Simulation summary

1. Ru(0001) (clean surface), surface Ru atom (bonded to 9 Ru, and to Ti of the adsorbate; level with the adsorbate-free surface's top heavy atom) beside the adsorbed product of the step TiCl4 → TiCl3* + Cl*, coverage 0.99 per nm²: r2SCAN on r2SCAN+rVV10 geometries (remark: the product may have lower forms) Bader atomic charge q(Ru) in the electronic ground state -0.34 e, atoms-in-molecules (AIM) charge on Ru with the core vacancy present and its charge counted -0.59 e